Relaxed structures from a DFT study of the aqueous cleavage of the Si-N bond of Si(NHSiH3)2(OH)-NHSiH3 (a cluster model of silicon nitride) by acetic acid; 3 further explicit waters

They can include metastable forms and fragments. Learned potentials proposed many of the starting structures.

The reactants' complex (2 C, 23 H, 3 N, 6 O and 4 Si atoms, singlet), relaxed in B3LYP-D4 in a continuum of water:
38
pbc="F F F"
O -1.225 -0.505 0.06
Si 0.294 -1.005 0.479
N 0.131 -2.706 0.565
Si -1.197 -3.672 0.011
N 1.495 -0.591 -0.667
Si 2.115 -1.601 -1.929
N 0.768 -0.235 1.953
Si 2.419 -0.095 2.5
O 0.625 2.653 -1.27
C -0.19 2.074 -2.124
C 0.253 2.16 -3.554
O -1.215 1.483 -1.774
O -2.641 2.692 1.782
O 0.03 2.515 1.224
O -3.233 0.011 1.856
H -1.278 0.278 -0.542
H 0.879 -3.215 1.036
H -1.531 -3.371 -1.403
H -0.792 -5.095 0.125
H -2.432 -3.468 0.813
H 1.797 0.383 -0.699
H 2.929 -2.724 -1.397
H 2.972 -0.758 -2.797
H 1.03 -2.195 -2.752
H 0.087 -0.312 2.713
H 3.137 0.93 1.704
H 3.17 -1.372 2.383
H 2.387 0.318 3.923
H 0.32 2.562 -0.29
H 0.67 3.152 -3.778
H -0.577 1.923 -4.23
H 1.056 1.418 -3.7
H -3.153 3.064 1.047
H -2.919 1.743 1.833
H -0.942 2.597 1.406
H 0.273 1.614 1.535
H -2.512 -0.269 1.243
H -3.002 -0.381 2.712

The products' complex (2 C, 23 H, 3 N, 6 O and 4 Si atoms, singlet), relaxed in B3LYP-D4 in a continuum of water:
38
pbc="F F F"
O -1.083 0.776 -0.221
Si -0.586 -0.288 -1.349
N -1.752 -0.269 -2.582
Si -3.174 0.723 -2.685
N 0.977 -0.05 -1.972
Si 1.41 0.798 -3.423
N 0.639 2.337 1.081
Si 2.274 2.391 0.461
O 1.047 -1.475 0.794
C 0.122 -2.186 0.416
C -0.27 -3.483 1.049
O -0.643 -1.826 -0.611
O -2.118 -0.189 2.18
O 0.068 0.779 3.671
O 2.036 -1.211 3.345
H -0.396 1.389 0.235
H -1.631 -0.941 -3.341
H -3.835 0.409 -3.974
H -4.124 0.459 -1.575
H -2.831 2.167 -2.649
H 1.752 -0.4 -1.407
H 1.124 0.005 -4.647
H 2.864 1.079 -3.367
H 0.657 2.072 -3.53
H 0.17 3.247 1.108
H 3.171 3.28 1.248
H 2.224 2.896 -0.931
H 2.823 1.018 0.495
H 0.542 1.909 2.014
H -1.248 -3.343 1.539
H 0.475 -3.794 1.79
H -0.398 -4.254 0.276
H -2.118 -1.157 2.135
H -1.828 0.105 1.288
H 0.759 0.082 3.621
H -0.704 0.398 3.196
H 1.731 -1.45 2.441
H 1.876 -2.003 3.881

An intermediate (2 C, 23 H, 3 N, 6 O and 4 Si atoms, singlet), relaxed in B3LYP-D4 in a continuum of water:
38
pbc="F F F"
O 1.07 0.759 0.442
Si 0.028 -0.556 0.488
N -0.503 -1.166 2.017
Si -1.918 -0.733 2.911
N -0.487 -1.253 -1.008
Si -1.944 -0.961 -1.89
N 1.655 -1.691 0.532
Si 3.019 -1.138 1.576
O -0.816 2.621 0.25
C -1.73 1.786 0.364
C -3.177 2.184 0.397
O -1.511 0.508 0.467
O 2.456 1.067 -1.88
O 0.302 2.837 -2.47
O 2.824 -1.655 -2.136
H 0.584 1.618 0.416
H 0.034 -1.916 2.446
H -3.195 -1.07 2.231
H -1.864 -1.518 4.174
H -1.966 0.705 3.275
H 0.115 -1.957 -1.431
H -3.177 -1.312 -1.14
H -2.088 0.443 -2.35
H -1.885 -1.829 -3.096
H 2.028 -1.761 -0.44
H 2.475 -0.552 2.815
H 3.831 -2.334 1.896
H 3.818 -0.173 0.801
H 1.387 -2.653 0.771
H -3.292 3.265 0.253
H -3.606 1.887 1.367
H -3.725 1.635 -0.383
H 2.048 0.965 -0.983
H 3.288 1.542 -1.734
H -0.112 2.824 -1.588
H 1.079 2.247 -2.368
H 2.727 -0.673 -2.172
H 2.226 -1.991 -2.82

An intermediate (2 C, 23 H, 3 N, 6 O and 4 Si atoms, singlet), relaxed in B3LYP-D4 in a continuum of water:
38
pbc="F F F"
O -0.409 -1.269 -0.213
Si 0.792 -0.159 0.161
N 1.783 -1.678 0.955
Si 1.749 -3.235 0.045
N 0.715 0.663 1.679
Si -0.018 2.184 2.043
N 2.054 0.141 -0.984
Si 2.143 1.377 -2.189
O -1.926 0.4 -1.602
C -1.243 1.386 -1.274
C -1.632 2.789 -1.642
O -0.146 1.282 -0.586
O -4.193 0.627 -3.184
O 0.478 -2.377 3.464
O -1.796 -2.278 1.934
H -1.11 -0.885 -0.793
H 2.75 -1.388 1.145
H 2.944 -4.004 0.464
H 0.522 -3.956 0.428
H 1.813 -2.958 -1.401
H 1.15 0.213 2.482
H 0.169 2.397 3.504
H -1.478 2.22 1.768
H 0.599 3.338 1.34
H 2.898 -0.425 -0.923
H 1.047 1.3 -3.189
H 3.429 1.168 -2.908
H 2.152 2.757 -1.641
H -3.388 0.546 -2.624
H -1.835 3.351 -0.717
H -2.519 2.8 -2.285
H -0.788 3.283 -2.145
H -2.434 -1.598 2.199
H -4.4 -0.281 -3.449
H 0.493 -1.631 4.082
H 1.38 -1.873 1.897
H -0.405 -2.324 3.021
H -1.343 -1.906 1.138

A reactant or product on its own (2 C, 12 H, 2 N, 3 O and 3 Si atoms, singlet), relaxed in B3LYP-D4 in a continuum of water:
22
pbc="F F F"
C -2.16 2.454 0.219
C -1.293 1.651 -0.701
O -0.911 2.016 -1.8
O -0.958 0.458 -0.196
Si 0.061 -0.713 -0.876
O -0.625 -1.277 -2.252
N 1.594 -0.128 -1.3
Si 2.997 -0.057 -0.276
N 0.152 -1.789 0.436
Si -0.558 -1.643 2.017
H -2.419 3.418 -0.234
H -1.628 2.611 1.171
H -3.074 1.882 0.447
H -1.546 -1.579 -2.228
H 1.703 0.268 -2.234
H 3.618 -1.392 -0.076
H 2.644 0.479 1.062
H 3.983 0.837 -0.929
H 0.69 -2.643 0.281
H -0.119 -0.402 2.7
H -2.042 -1.633 1.967
H -0.11 -2.818 2.801
